Computed values

Formula & Space group & Functional & Bulk modulus B0 [GPa] & experiment \\
\hline
trigonal ScInGa2O6 & P-3m1 & PBEsol & 192 & - \\
silver & - & PET-OMAD-S (machine-learned potential) & 112 & bulk modulus 100 GPa (approximate value) \\
trigonal HgSbAsO6 & P312 & SevenNet-l3i5+D3(BJ) (machine-learned potential) & 115 & - \\
cubic K2TaBiO6 & Fm-3m & SevenNet-l3i5 (machine-learned potential) & 126 & - \\
orthorhombic MgZnO2 & Cmmm & MACE-MPA-0 (machine-learned potential) & 104 & - \\
InAlPAs & Pmm2 & PET-MAD-S 1.6+D3(BJ) (machine-learned potential) & 69 & - \\
orthorhombic Ge4Sn & Imm2 & PET-MAD-S 1.6 (machine-learned potential) & 55 & - \\
GaAl4P5 & Imm2 & PET-OMAD-S+D3(BJ) (machine-learned potential) & 87 & - \\
monoclinic In8AlGaP2As8 & Pm & PET-OMat-S (machine-learned potential) & 52 & - \\
zinc-blende SiGe & F-43m & PBE & 74 & - \\
cubic LaLu3N4 & Pm-3m & LDA & 178 & - \\
monoclinic Ge3SSeTe & Cm & MACE-MPA-0 (machine-learned potential) & 30 & - \\
HfZr & R-3m & PET-OMAD-S (machine-learned potential) & 95 & - \\
RbAlGeO4 & P63 & MACE-MPA-0 (machine-learned potential) & 58 & - \\
MgCdO2 & P4/mmm & PET-MAD-S 1.6 (machine-learned potential) & 149 & - \\
monoclinic IrCo4 & C2/m & SevenNet-l3i5 (machine-learned potential) & 204 & - \\